First-principles data

1. TiCuSn (P6₃mc): r²SCAN modulus of elasticity in shear 56 GPa, tensile modulus 142 GPa
2. Nb₃Mn₇FeIn (P3m1): r²SCAN modulus of elasticity in shear 85 GPa, tensile modulus 198 GPa
3. α-lithium aluminum hexahydride: r²SCAN modulus of elasticity in shear 26 GPa, tensile modulus 63 GPa
4. KIrP (Cmce): r2SCAN+rVV10 modulus of elasticity in shear 27 GPa, tensile modulus 72 GPa
5. YRu₂Si₂ (I4/mmm), spin polarization neglected: r²SCAN modulus of elasticity in shear 88 GPa, tensile modulus 223 GPa
6. Zn₅Al₂S₈ (I4̄m2): r²SCAN modulus of elasticity in shear 34 GPa, tensile modulus 87 GPa
7. rock-salt lanthanum bismuthide: r2SCAN+rVV10 modulus of elasticity in shear 31 GPa, tensile modulus 77.7 GPa
8. half-Heusler ZrIrSb: r²SCAN modulus of elasticity in shear 77 GPa, tensile modulus 199 GPa
9. Hf3Fe2Si3 (Cmcm): PBEsol modulus of elasticity in shear 104 GPa, tensile modulus 262 GPa
10. Nd₂Fe₁₅Al₂ (R3̄m): r²SCAN modulus of elasticity in shear 50 GPa, tensile modulus 132 GPa
11. LiNb₂O₅ (Cmcm): r²SCAN modulus of elasticity in shear 50 GPa, tensile modulus 134 GPa
12. KEr₂CuSe₄ (Cmcm): r²SCAN modulus of elasticity in shear 30 GPa, tensile modulus 75 GPa
13. CaScSb (I4/mmm): r²SCAN modulus of elasticity in shear 34 GPa, tensile modulus 85 GPa
14. Zr6PtBi2 (P-62m): r²SCAN modulus of elasticity in shear 59 GPa, tensile modulus 151 GPa
15. Rb2AsS3 (P21/c): r²SCAN modulus of elasticity in shear 4 GPa, tensile modulus 10 GPa
16. Y₂Ga₂SnGe₂O₁₂ (P1̄), spin polarization neglected: r2SCAN+U+rVV10 modulus of elasticity in shear 51.2 GPa, tensile modulus 133 GPa
17. IrIn₅ (I4/mcm): r2SCAN+rVV10 modulus of elasticity in shear 27.3 GPa, tensile modulus 74 GPa
18. In4Sn3O12 (P-1): r2SCAN+rVV10 modulus of elasticity in shear 70 GPa, tensile modulus 188 GPa
19. Co₈N (Fm3̄m): r²SCAN modulus of elasticity in shear 100 GPa, tensile modulus 261 GPa
20. PdAu3 (I4/mmm): r²SCAN modulus of elasticity in shear 29 GPa, tensile modulus 81 GPa
21. Ca₂FeIrO₆ double perovskite: r2SCAN+U modulus of elasticity in shear 80 GPa, tensile modulus 208 GPa
22. Fe₃Ni₁₃ (P6̄m2): r²SCAN modulus of elasticity in shear 102 GPa, tensile modulus 263 GPa
23. ordered K₀.₂Na₀.₈Cl (C2/m): r2SCAN+rVV10 modulus of elasticity in shear 15 GPa, tensile modulus 39 GPa
24. ordered AgI₁.₅Br₀.₅ (P1̄): r2SCAN+rVV10 modulus of elasticity in shear 8 GPa, tensile modulus 22 GPa